DFT results

At the HSE06 level, Ba on Hf's site next to Nb on Hf's site in monoclinic HfO2 (P21/c) (charge -2, spin 1/2, about C1 symmetry, nucleus: Nb with 7 O at 1.92 to 2.38 Å, part of the defect and with the most spin) (remark: transition-metal guests' couplings missed their lab check; much of the isotropic part may be the PAW potential's error; the PAW potential put a test molecule's isotropic part far off; the orbital term is left out, and may be large) shows an isotropic ⁹³Nb hyperfine coupling a of -265 MHz.